First-principles data

[DFT-PBEsol] PtAg3Zn4(110) slab (No. 123), film 4.1 angstroms in thickness (remark: doubtful): workfunction = 4.51 eV
[r²SCAN+rVV10] HfZr2CN2 (I4/mmm), (110) surface, 11.4 Å film: workfunction = 2.51 eV